Simulation summary

SrAl2SnO6 [I-42m], at 6 GPa / PBEsol / V/N 10 Å^3/atom